{"formula": "N vacancy with added F near the Al2O3/GaN(0001) interface", "case": "4.1 Å into the GaN from interface 1, the Ga face, (0001), of GaN against Al2O3", "xc": "HSE", "remark": "one site in one model; a metastable level; this method missed its lab check", "E(+2/+1) − EV, with EV of GaN [eV]": 2.76, "E(+1/0) − EV, with EV of GaN [eV]": 2.40}